When C₁₃H₁₀F₃N₃O₂ [P-1, #2] is calculated with r2SCAN+rVV10, the average QTAIM charge of C is 0.38 e, the average QTAIM charge of H is 0.26 e, the average QTAIM charge of O is -1.25 e, the average QTAIM charge of N is -0.99 e and the average QTAIM charge of F is -0.68 e. We ran r2SCAN+rVV10 on C₁₄H₁₆O₂Pd [C222₁, #20] and found that its average QTAIM charge of Pd is 0.45 e, its average QTAIM charge of H is 0.06 e, its average QTAIM charge of C is 0.07 e and its average QTAIM charge of O is -1.23 e. We ran r2SCAN on Cu₂SiSr [Cmcm, #63] and found that its average QTAIM charge of Sr is 1.36 e, its average QTAIM charge of Cu is -0.46 e and its average QTAIM charge of Si is -0.43 e. When NaCoInF6 [P-31c] is calculated with r2SCAN+U, the average QTAIM charge of Na is 0.92 e, the average QTAIM charge of Co is 1.54 e, the average QTAIM charge of In is 2.19 e and the average QTAIM charge of F is -0.77 e. When CoInS₃Zr [Cmcm, #63] is calculated with r2SCAN, the average QTAIM charge of Co is 0.60 e, the average QTAIM charge of In is 0.77 e, the average QTAIM charge of Zr is 2.08 e and the average QTAIM charge of S is -1.15 e. When Ag₃Cu₂Pd₂ [Cmmm, #65] is calculated with r2SCAN, the average QTAIM charge of Pd is -0.26 e, the average QTAIM charge of Cu is 0.18 e and the average QTAIM charge of Ag is 0.05 e. When CaCd₂Rb₂S₄ [C2/m, #12] is calculated with r2SCAN+rVV10, the average QTAIM charge of Rb is 0.82 e, the average QTAIM charge of Ca is 1.52 e, the average QTAIM charge of Cd is 0.81 e and the average QTAIM charge of S is -1.19 e. We ran r2SCAN+rVV10 on As₄Ca₂GeNa₄ [Cc, #9] and found that its average QTAIM charge of Na is 0.81 e, its average QTAIM charge of Ca is 1.41 e, its average QTAIM charge of Ge is 0.35 e and its average QTAIM charge of As is -1.61 e.